Simulation summary

formula & case & theory & remark & result \\
\hline
reaction SiH3Cl* → SiH2Cl* + H* on Si-terminated IrSi(011) (axes b < a < c) precovered with 4.4 PF3 per nm² & in-plane cell area 1.57 nm² & harmonic transition-state theory on RPBE//rev-vdW-DF2 & - & log10 of the backward rate constant in s⁻¹ (300 °C, per site at unit coverages) 8.7 \\
reaction HfCpCl3* + SiCl3* → HfCpCl2* + SiCl4* on Si-terminated HfSi(210) (axes b < c < a) & - & harmonic transition-state theory on RPBE//rev-vdW-DF2 & a lower minimum than the products' lies just after the saddle & log10 of the backward rate constant in s⁻¹ (300 °C, per site at unit coverages) 9.7 \\
elementary step AlH(CH$_{3}$)$_{2}$I* → AlH(CH$_{3}$)I* + CH$_{3}$* over Al/Cu-terminated CuAl$_{2}$(101) (θ phase) & - & harmonic transition-state theory on RPBE//rev-vdW-DF2 & the surface itself rearranges; the barrier may be far too high, as the path may not begin at the reactant's lowest pose & log10 of the backward rate constant in s⁻¹ (300 °C, per site at unit coverages) 4.0 \\
cleavage of adsorbed SiH$_{3}$CH$_{3}$ to adsorbed SiH$_{2}$CH$_{3}$ plus adsorbed H on Ru/Si-terminated CsCl-type RuSi(110) precovered to 3.1 PF$_{3}$ per nm² & in-plane cell area 0.97 nm² & harmonic transition-state theory on RPBE//rev-vdW-DF2 & - & log10 of the backward rate constant in s⁻¹ (300 °C, per site at unit coverages) 9.8; log10 of the reaction probability per collision from the gas (300 °C, if the layer doesn't block it) -3.6 \\